First-principles data

Crystal & Space group & Case & Method & Remark & Result \\
\hline
ordered Cd0.2Zn0.8Se & I-4m2, tetragonal & - & PBE & - & directionally averaged hole effective mass (harmonic mean) 0.202 m_e \\
TiWO5 & I4mm, tetragonal & - & PET-MAD-S 1.6 (machine-learned potential) & - & volume 17.2 Å³ per atom \\
Cu2InAlS4 & P-3m1 & - & SevenNet-l3i5 (machine-learned potential) & - & elastic stiffness coefficient c44 4.35 GPa; ν (Hill average) 0.388 \\
InGa2N3 & R3, rhombohedral & ε_biax = +2.4% in the (0001) plane & PBE & - & strain along the (0001) plane normal -1.319 % \\
antiperovskite Ca3PbO & - & - & PBEsol & doubtful & longitudinal wave velocity of the polycrystalline aggregate 4.753 km/s; polycrystalline transverse sound velocity 2.928 km/s; θ_D^el 342.4 K \\
ordered ScGa0.5Al0.5Se3 & Cm, monoclinic & - & HSEsol & - & calculated band gap E_g 0.95 eV \\
CdZnS2 & R3m & -2.4% uniaxial strain along [0001] & PBE & - & directionally averaged hole effective mass (harmonic mean) 0.345 m_e \\
Ge2ScSb3Se8 & C222, orthorhombic & - & PBE & doubtful: the gap is so narrow that the bands may be crossed or inverted & calculated band gap E_g 0.12 eV \\
CdMnTe2 & Pmn21, orthorhombic & - & LDA & not the ground state & magnetization M 1.25 μ_B/atom \\
ordered HgS0.5Te0.5 & P-4m2, tetragonal & +1.5% axial strain in the [001] direction & Stillinger-Weber (force field) & - & strain energy per atom 0.660 meV atom⁻¹; axial stress under uniaxial loading (tensile positive) 0.487 GPa \\
FeCoSi4 & P4/mmm, tetragonal & - & revPBE & doubtful: it includes the strain energy of another functional's geometry & total energy with respect to the R-3m-ordered phase 3.935 meV atom⁻¹ \\
Er4Ni3B6 & R-3m, rhombohedral & - & PBE & - & formation energy -0.40 eV per atom \\
ordered In0.5Ga0.5AlS3 & R3, rhombohedral & - & PBE0@PBE & - & calculated lowest direct bandgap 3.480 eV \\
ordered Hf0.25Ti0.75N & R-3m, rhombohedral & +1% axial strain in the [0001] direction & GFN1-xTB (tight binding) & - & volume 9.5 Å³ per atom \\
Si3Ge2Sn & P3m1, trigonal & +1% biaxial strain parallel to (0001), zero out-of-plane strain & WC & - & strain energy per atom 2.536 meV atom⁻¹; average in-plane stress (tensile positive) 1.728 GPa \\
VCu6Sn6 & Cmmm, orthorhombic & - & PBE & - & lattice parameter a 5.374 angstrom; b lattice parameter 9.378 angstrom; unit-cell parameter c 9.435 angstrom \\